First-principles data

With DFT-HSE06, we obtain for Li2V7Si4S16 (No. 1) a theoretical minimum direct energy gap of 2.68 eV. With r²SCAN+rVV10, we obtain for a (201) slab of Na3LiBa4Te4F4 (No. 111) an E_surf of 0.7 J/m^2. With DFT-r2SCAN, we obtain for NaSr3SbO6 (R-3c) a G-modulus of 57 GPa and a Young's modulus E of 144 GPa. Calculations on the (0001) surface of TlPt2Se3 (P-3m1) with r²SCAN+rVV10 yield an E_surf of 0.2 J/m^2. Calculations on K3LiMg4Te4Cl4 (No. 215) with r²SCAN+rVV10 yield a mean atomic volume of 31 Å^3/atom. With DFT-r2SCAN, we obtain for BaSrPt2O6 (No. 11) a G-modulus of 39 GPa and a Young's modulus E of 101 GPa. Calculations on SiBrCl (No. 63) with DFT-HSE06 yield a theoretical band gap E_g of 2.6 eV. With r²SCAN+rVV10, we obtain for Cs2Cu2SnS4 (No. 70) a B_0 of 19 GPa. With r²SCAN+rVV10, we obtain for Zn5S3F4 (No. 20) a formation energy from the elements of -1.7 eV/atom. Calculations on Rh2In3Te (No. 42) with DFT-r2SCAN yield a B_0 of 101 GPa. Calculations on TlW2O6 (No. 65) with DFT-r2SCAN yield a net magnetization of 0.0 μB/atom. With DFT-r2SCAN, we obtain for WPt3 (No. 12) a G-modulus of 120 GPa and a Young's modulus E of 316 GPa.